First-principles data

HSE06 ΔSCF on r2SCAN+rVV10 geometries gives a surface Zn atom (bonded to 3 O, and to F of the adsorbate; 1.7 Å below the adsorbate-free surface's top heavy atom) beside reacted CF2 (split into CF (on Ga and O) and F (on Ga and Zn)) on pristine am-InGaZnO4 surface (coverage 0.86 × 10¹⁴ cm⁻²) (remark: its lab check passed, but had no case like this; one small patch, and a learned potential made the glass; its calibration, in a metal, may not carry over; other products may be lower) a Zn 2p3/2 core-level binding energy (CLBE, from the surface's pre-adsorption vacuum level, aligned to one measured peak) of 1027.77 eV.